{"compound": "Pb2Pa2S7", "space_group": "Imm2", "method": "r2SCAN", "S 3p PDOS per atom integrated over occupied states": 4.4, "VBM-referenced center of mass of the occupied S 3p partial DOS [eV]": -2.56}
{"compound": "Ca2Ag3Sn4", "space_group": "Fmmm", "system": "119Sn Mössbauer resonance", "method": "r2SCAN", "isomer shift at Sn nuclei (CaSnO3 or SnO2 standard) [mm/s]": 2.36, "Sn quadrupole splitting [mm/s]": 0.68, "Vzz(Sn) [×10²¹ V/m²]": -8.07, "(Vxx − Vyy)/Vzz at the Sn site": 0.36}
{"compound": "CoNpF6", "space_group": "R-3m", "method": "r²SCAN+U", "E_above_hull [meV per atom]": 53, "ρ [g/cc]": 4.59}
{"compound": "Ag2MgGeSe4", "space_group": "I-4", "method": "r²SCAN+SOC", "spin-orbit split-off energy [eV]": 0.21, "magnitude of the valence-band spin splitting [meV]": 25, "spin-splitting parameter α of the valence band [eV Å]": 0.31, "conduction-electron spin splitting [meV]": 0.00}
{"compound": "Ca2Zn4AlGe3", "space_group": "P-4m2", "method": "r2SCAN", "Ca-3d N(EF) per eV per Ca atom": 0.17, "Zn-3d N(EF) per eV per Zn atom": 0.011, "Al-3p N(EF) per eV per Al atom": 0.26, "Ge-4s N(EF) per eV per Ge atom": 0.029, "Ge-4p N(EF) per eV per Ge atom": 0.25}
{"compound": "Sr2LaRh", "space_group": "P4/nmm", "method": "r2SCAN", "C11 [GPa]": 44.5, "C12 [GPa]": 17.7, "C13 [GPa]": 11.6, "C33 [GPa]": 34.6, "C44 [GPa]": 8.8, "C66 [GPa]": 11.3}
{"compound": "Zr5Co4Ni", "space_group": "P4/mmm", "method": "r2SCAN", "plasma energy ħω_p [eV]": 3.86, "rms band velocity at the Fermi level [×10⁵ m/s]": 3.62, "product of electrical resistivity ρ and carrier mean free path λ [×10⁻¹⁶ Ω m²]": 13.3, "lowest plasma frequency ωp [eV]": 2.19, "maximum plasma frequency [eV]": 4.46, "ρλ along the most favorable axis [×10⁻¹⁶ Ω m²]": 9.87}
{"compound": "Y2C", "space_group": "P63/mmc", "method": "r2SCAN", "Y magnetic moment [μ_B]": 0.03}
{"compound": "Cr3Rh2Ir3", "space_group": "Immm", "method": "r2SCAN", "Rh magnetic moment [μ_B]": -0.31}
{"compound": "Y6Ge2BiSe3", "space_group": "C2/m", "method": "r²SCAN+rVV10", "E_form [eV atom⁻¹]": -1.63}
{"compound": "Mn3Pd4Sn", "space_group": "I4/mmm", "method": "r2SCAN", "mean net atomic charge of Mn from Bader analysis [e]": 0.82, "mean net atomic charge of Pd from Bader analysis [e]": -0.72, "mean net atomic charge of Sn from Bader analysis [e]": 0.42}
{"compound": "Sr2GaSn2", "space_group": "C2/m", "method": "r2SCAN", "g(EF) [per eV per atom]": 0.24}
{"compound": "Ta5NiRu6", "space_group": "Immm", "method": "r2SCAN", "average Bader volume per Ta atom [Å³]": 13.0, "average Bader volume per Ni atom [Å³]": 12.5, "average Bader volume per Ru atom [Å³]": 17.5}
{"compound": "YPdTeO6", "space_group": "P-31c", "method": "r2SCAN", "average Bader volume per Y atom [Å³]": 12.9, "average Bader volume per Pd atom [Å³]": 12.5, "average Bader volume per Te atom [Å³]": 8.4, "average Bader volume per O atom [Å³]": 13.6}
{"compound": "Cu8Zn2Ga", "space_group": "Immm", "method": "r2SCAN", "product of resistivity and electron mean free path along the least favourable axis [×10⁻¹⁶ Ω m²]": 8.77}
{"compound": "Ni3Cu2Si2", "space_group": "R-3m", "method": "r2SCAN", "mean net atomic charge of Ni from Bader analysis [e]": -0.40, "mean net atomic charge of Cu from Bader analysis [e]": 0.08, "mean net atomic charge of Si from Bader analysis [e]": 0.51}